First-principles data

[r2SCAN meta-GGA] Ni7Si3 [C2/m], interstitial Be: volume that one added Be atom takes up = 12.1 Å³, change of the cell's net moment with one Be atom added = 0.00 μB
[r²SCAN+rVV10] ordered Cd₀.₅Zn₀.₅Te [I4̄2d, no. 122], Be in an interstitial position (Beᵢ): volume that one added Be atom takes up = 17.9 Å³, change of the cell's net moment with one Be atom added = 0.00 μB
[r2SCAN meta-GGA] Y₈Si₁₁ [Imm2, no. 44], Be in an interstitial position (Beᵢ) (remark: with one Si atom pushed out of its site): volume that one added Be atom takes up = 5.4 Å³
[r2SCAN meta-GGA] Ni3B [Pnma], interstitial Be (remark: with one B atom pushed out of its site): volume that one added Be atom takes up = 8.9 Å³